Holes in the valence band of Cu₂In₂SeS₃ in C2 was studied in HSE06 + spin-orbit coupling, where its peak τ-scaled power factor σS²/τ at 300 K equals 16 ×10¹⁰ W/(m K² s), its peak τ-scaled power factor σS²/τ at 600 K equals 45 ×10¹⁰ W/(m K² s) and its peak τ-scaled power factor σS²/τ at 900 K equals 72 ×10¹⁰ W/(m K² s).
Within r²SCAN, AgHg₂BS₄ in Pmn2₁ is found to have a wavenumber of the most intense infrared band of 596 cm-1, an IIR of the strongest band of 516 km/mol, a sum of infrared (IR) band intensities of 2968 km/mol and a max. polar LO freq. of 632 cm-1.
Within r²SCAN, SnGe₃ in P-4m2 (at 600 kelvin) (remark: metallic, and in good metals electrons carry most of the heat; the lattice part leaves out scattering by electrons, so may be too high) is found to have a lattice thermal conductivity of 14 W/mK, a phonon thermal conductivity of the isotopically pure crystal of 15 W/mK, a lattice thermal conductivity including grain-boundary scattering (100 nm grains) of 6.7 W/mK, a lattice contribution to the thermal diffusivity of 8.8 mm²/s, an isochoric heat capacity Cv of 1.58 MJ/(m³ K) and a Cv-weighted anharmonic phonon linewidth as % of frequency of 1.2.
BaYCo4O7 in Cmc21 was studied in r2SCAN+U, where its formation energy per atom equals -2.04 eV per atom.
Within r2SCAN+rVV10, 2H-lanthanum(II) bromide is found to have an rms vibrational amplitude of lanthanum in the c direction at 298 K of 0.126 Å, an rms displacement of La perpendicular to c at 298 K of 0.101 Å, an rms vibrational amplitude of bromine in the c direction at 298 K of 0.117 Å and an rms displacement of Br perpendicular to c at 298 K of 0.132 Å.
CuCdVO₄ in Cmcm was studied in r²SCAN, where its wavenumber of the most intense Raman band equals 822 cm-1, its percentage share of the strongest Raman line in the spectrum's area equals 59, its Raman scattering efficiency S of the strongest mode equals 8200 ×10⁻⁹ per cm per sr, its total Raman efficiency S_tot equals 14000 ×10⁻⁹ per cm per sr and its average ion-clamped dielectric constant equals 5.83.
Within r²SCAN, Pr₂O₂(CN₂) in P-3m1 (remark: 4f levels left out) is found to have an E_hull of 0.0 meV/atom and a theoretical density of 5.19 g/cm3.
HfZrSi₂O₈ in I-4m2 was studied in r²SCAN (remark: signs depend on the cell's orientation), where its r51 equals 0.16 pm/V and its r13 equals -0.05 pm/V.